Calculated properties

Compound & Space group & lab value & Method & Theoretical widest gap near the Fermi level [eV] & Theoretical gap between filled and empty levels [eV] \\
\hline
Sb$_2$S$_3$ & C2/m, no. 12 & Sb2S3 (stibnite, Pnma): band gap 1.72 eV & PBE+D3(BJ) & 0.856 & 0.856 \\